First-principles data

Ca₃I₈Sn (space group R-3m, no. 166) | r2SCAN+rVV10 shifted to the HSE06 gap | onset of direct absorption at 1 per μm 2.98 eV | theoretical onset above band gap 0.29 eV | onset of direct absorption at 10 per μm 3.45 eV | direct absorption at 589 nm 0.00 per μm | efficiency of an ideal solar cell 0.5 μm thick by direct absorption 4.8 %
CsF₅U (space group Imma, no. 74) | r2SCAN+U shifted to the HSE06 gap | onset of direct absorption at 1 per μm 4.31 eV | theoretical onset above band gap 0.57 eV | onset of direct absorption at 10 per μm 6.59 eV | direct absorption at 589 nm 0.00 per μm | efficiency of an ideal solar cell 0.5 μm thick by direct absorption 0.0 %
K2(H3PO4)(SeO4) (space group Pc) | r2SCAN shifted to the HSE06 gap | onset of direct absorption at 1 per μm 6.93 eV | theoretical onset above band gap 0.53 eV | onset of direct absorption at 10 per μm 7.58 eV | direct absorption at 589 nm 0.00 per μm | efficiency of an ideal solar cell 0.5 μm thick by direct absorption 0.0 %
Ca2BN2F (space group Pnma) | r2SCAN shifted to the HSE06 gap | onset of direct absorption at 1 per μm 4.71 eV | theoretical onset above band gap 0.58 eV | onset of direct absorption at 10 per μm 4.91 eV | direct absorption at 589 nm 0.00 per μm | efficiency of an ideal solar cell 0.5 μm thick by direct absorption 0.0 %
wadsleyite (magnesium orthosilicate) | r2SCAN shifted to the HSE06 gap | onset of direct absorption at 1 per μm 6.82 eV | theoretical onset above band gap 0.19 eV | onset of direct absorption at 10 per μm 8.05 eV | direct absorption at 589 nm 0.00 per μm | efficiency of an ideal solar cell 0.5 μm thick by direct absorption 0.0 %
rubidium tetraiodozincate (space group P2₁/m, no. 11) | r2SCAN+rVV10 shifted to the HSE06 gap | onset of direct absorption at 1 per μm 4.22 eV | theoretical onset above band gap 0.06 eV | onset of direct absorption at 10 per μm 4.84 eV | direct absorption at 589 nm 0.00 per μm | efficiency of an ideal solar cell 0.5 μm thick by direct absorption 0.0 %
DyWO4Cl (space group C2/m) | r2SCAN shifted to the HSE06 gap (remark: 4f levels left out) | onset of direct absorption at 1 per μm 5.15 eV | theoretical onset above band gap 0.67 eV | onset of direct absorption at 10 per μm 5.82 eV | direct absorption at 589 nm 0.00 per μm | efficiency of an ideal solar cell 0.5 μm thick by direct absorption 0.0 %
Bi3GaO6 (space group P21/c) | r2SCAN shifted to the HSE06 gap with spin–orbit coupling | onset of direct absorption at 1 per μm 2.86 eV | theoretical onset above band gap 0.12 eV | onset of direct absorption at 10 per μm 3.10 eV | direct absorption at 589 nm 0.00 per μm | efficiency of an ideal solar cell 0.5 μm thick by direct absorption 5.9 %
Br₄CsI (space group C2/c, no. 15) | r2SCAN+rVV10 shifted to the HSE06 gap | onset of direct absorption at 1 per μm 3.00 eV | theoretical onset above band gap 0.12 eV | onset of direct absorption at 10 per μm 3.34 eV | direct absorption at 589 nm 0.00 per μm | efficiency of an ideal solar cell 0.5 μm thick by direct absorption 4.6 %
BrMoNdO₄ (space group P-1, no. 2) | r2SCAN shifted to the HSE06 gap (remark: 4f levels left out) | onset of direct absorption at 1 per μm 4.01 eV | theoretical onset above band gap 0.95 eV | onset of direct absorption at 10 per μm 4.59 eV | direct absorption at 589 nm 0.00 per μm | efficiency of an ideal solar cell 0.5 μm thick by direct absorption 0.5 %
LiGa(SeO4)2 (space group C2/m) | r2SCAN shifted to the HSE06 gap | onset of direct absorption at 1 per μm 5.26 eV | theoretical onset above band gap 0.62 eV | onset of direct absorption at 10 per μm 5.99 eV | direct absorption at 589 nm 0.00 per μm | efficiency of an ideal solar cell 0.5 μm thick by direct absorption 0.0 %
C₁₆H₁₈O₈Zn (space group C2, no. 5) | r2SCAN+rVV10 shifted to the HSE06 gap | onset of direct absorption at 1 per μm 4.95 eV | theoretical onset above band gap 0.08 eV | onset of direct absorption at 10 per μm 4.97 eV | direct absorption at 589 nm 0.00 per μm | efficiency of an ideal solar cell 0.5 μm thick by direct absorption 0.0 %
KBaLaF6 (space group P-6) | r2SCAN shifted to the HSE06 gap | onset of direct absorption at 1 per μm 9.12 eV | theoretical onset above band gap 0.03 eV | onset of direct absorption at 10 per μm 9.30 eV | direct absorption at 589 nm 0.00 per μm | efficiency of an ideal solar cell 0.5 μm thick by direct absorption 0.0 %
MnOSSr (space group Pnma, no. 62) | r2SCAN shifted to the HSE06 gap | onset of direct absorption at 1 per μm 3.86 eV | theoretical onset above band gap 0.24 eV | onset of direct absorption at 10 per μm 4.09 eV | direct absorption at 589 nm 0.00 per μm | efficiency of an ideal solar cell 0.5 μm thick by direct absorption 0.3 %
Cs₂F₈Np (space group I4/mmm, no. 139) | r2SCAN shifted to the HSE06 gap | onset of direct absorption at 1 per μm 4.88 eV | theoretical onset above band gap 1.65 eV | onset of direct absorption at 10 per μm 4.97 eV | direct absorption at 589 nm 0.00 per μm | efficiency of an ideal solar cell 0.5 μm thick by direct absorption 0.1 %
F₆FeMg₂ (space group P4₂/mnm, no. 136) | r2SCAN+U shifted to the HSE06 gap | onset of direct absorption at 1 per μm 7.60 eV | theoretical onset above band gap 3.26 eV | onset of direct absorption at 10 per μm 8.59 eV | direct absorption at 589 nm 0.00 per μm | efficiency of an ideal solar cell 0.5 μm thick by direct absorption 0.0 %
Ra2Cu2VF12 (space group P-1) | r2SCAN+U shifted to the HSE06 gap | onset of direct absorption at 1 per μm 3.25 eV | theoretical onset above band gap 0.00 eV | onset of direct absorption at 10 per μm 3.29 eV | direct absorption at 589 nm 0.00 per μm | efficiency of an ideal solar cell 0.5 μm thick by direct absorption 1.4 %
K₂O₄TlV (space group Pmmn, no. 59) | r2SCAN shifted to the HSE06 gap | onset of direct absorption at 1 per μm 4.65 eV | theoretical onset above band gap 0.26 eV | onset of direct absorption at 10 per μm 4.73 eV | direct absorption at 589 nm 0.00 per μm | efficiency of an ideal solar cell 0.5 μm thick by direct absorption 0.0 %
CaCl₆CrTl (space group P-31c, no. 163) | r2SCAN+U+rVV10 shifted to the HSE06 gap | onset of direct absorption at 1 per μm 3.25 eV | theoretical onset above band gap 0.15 eV | onset of direct absorption at 10 per μm 3.47 eV | direct absorption at 589 nm 0.00 per μm | efficiency of an ideal solar cell 0.5 μm thick by direct absorption 2.5 %
CdLa₂O₂S₂ (space group P4₂/nmc, no. 137) | r2SCAN shifted to the HSE06 gap | onset of direct absorption at 1 per μm 3.52 eV | theoretical onset above band gap 0.04 eV | onset of direct absorption at 10 per μm 4.16 eV | direct absorption at 589 nm 0.00 per μm | efficiency of an ideal solar cell 0.5 μm thick by direct absorption 1.2 %
AcBe₂H₈Na (space group P-3, no. 147) | r2SCAN shifted to the HSE06 gap | onset of direct absorption at 1 per μm 5.01 eV | theoretical onset above band gap 0.04 eV | onset of direct absorption at 10 per μm 5.19 eV | direct absorption at 589 nm 0.00 per μm | efficiency of an ideal solar cell 0.5 μm thick by direct absorption 0.0 %
CeCl₄F₂Rb₂ (space group C2/m, no. 12) | r2SCAN+rVV10 shifted to the HSE06 gap | onset of direct absorption at 1 per μm 3.47 eV | theoretical onset above band gap 0.21 eV | onset of direct absorption at 10 per μm 3.62 eV | direct absorption at 589 nm 0.00 per μm | efficiency of an ideal solar cell 0.5 μm thick by direct absorption 1.4 %
Sr2TmNbO6 (space group Imm2) | r2SCAN shifted to the HSE06 gap (remark: 4f levels left out) | onset of direct absorption at 1 per μm 4.92 eV | theoretical onset above band gap 0.39 eV | onset of direct absorption at 10 per μm 5.17 eV | direct absorption at 589 nm 0.00 per μm | efficiency of an ideal solar cell 0.5 μm thick by direct absorption 0.0 %
C₃₀H₂₈S₂ (space group P-1, no. 2) | r2SCAN+rVV10 shifted to the HSE06 gap | onset of direct absorption at 1 per μm 3.45 eV | theoretical onset above band gap 0.00 eV | onset of direct absorption at 10 per μm 3.48 eV | direct absorption at 589 nm 0.00 per μm | efficiency of an ideal solar cell 0.5 μm thick by direct absorption 1.5 %